First-principles data

A (010) slab of orthorhombic SrNi$_{5}$P$_{2}$ (space group Immm) (12.9-Å-thick slab) was studied in PBEsol, where its γ$_{surf}$ equals 1.6 J/m². A (100) slab of tetragonal LaPdCuSn$_{2}$ (space group P4/nmm) (9.0-Å-thick slab) was studied in HISS (remark: doubtful: it includes the strain energy of another functional's geometry), where its γ$_{surf}$ equals 1.1 J/m². A (11-20) slab of hexagonal TaNiCu (space group P-6m2) (8.3-Å-thick slab) was studied in EAM (force field), where its γ$_{surf}$ equals 1.8 J/m². Within r2SCAN, a (110) slab of monoclinic Co$_{2}$V$_{2}$O$_{7}$ (space group C2/m) (9.8-Å-thick slab) is found to have a γ$_{surf}$ of 0.5 J/m². A (001) slab of tetragonal V$_{3}$Cr$_{2}$ (space group I4/mmm) (21.8-Å-thick slab) was studied in r2SCAN, where its γ$_{surf}$ equals 2.8 J/m². Within PET-OMAD-S (machine-learned potential), a (010) slab of brookite TiO$_{2}$ (space group Pbca) (4.6-Å-thick slab) is found to have a γ$_{surf}$ of 0.8 J/m². In the lab, TiO2 (brookite, Pbca) shows a mean surface energy of 1 J/m² (calorimetry). Within PBEsol, the (11-20) surface of CdHgO2 (space group R-3m) (3.5 Å film) is found to have a γ$_{surf}$ of 0.4 J/m². Within PET-OMAD-S (machine-learned potential), the (11-20) surface of Hf3ZrBi2P2 (space group P3m1) (3.8 Å film) is found to have a γ$_{surf}$ of 1.2 J/m². A (100) slab of tetragonal AgCuIn$_{2}$Se$_{4}$ (space group I-42m) (11.8-Å-thick slab) was studied in r2SCAN, where its γ$_{surf}$ equals 0.8 J/m². Within PET-OMat-S (machine-learned potential), a (11-20) slab of hexagonal MoRu$_{4}$Co (space group P-6m2) (4.0-Å-thick slab) is found to have a γ$_{surf}$ of 2.7 J/m². Within AM05, the (100) surface of LiMgCl2Br (space group P21/m) (12.5 Å film) is found to have a γ$_{surf}$ of 0.2 J/m². Within SevenNet-0 (machine-learned potential), a (001) slab of monoclinic Y$_{2}$Ta$_{2}$C$_{3}$ (space group C2/m) (5.4-Å-thick slab) is found to have a γ$_{surf}$ of 1.4 J/m². A (010) slab of orthorhombic MgZn$_{2}$S$_{2}$Se (space group Imm2) (11.8-Å-thick slab) was studied in PET-OMat-S (machine-learned potential), where its γ$_{surf}$ equals 0.4 J/m². A (110) slab of orthorhombic RhNi$_{3}$Si$_{2}$ (space group Pmc2$_{1}$) (9.6-Å-thick slab) was studied in PBEsol, where its γ$_{surf}$ equals 2.7 J/m². The (100) surface of V4N3 (space group I4/mmm) (4.0 Å film) was studied in HSE06 (remark: doubtful: it includes the strain energy of another functional's geometry), where its γ$_{surf}$ equals 1.3 J/m². The (11-20) surface of Rh3Cu (space group R-3m) (4.0 Å film) was studied in r2SCAN, where its γ$_{surf}$ equals 2.4 J/m².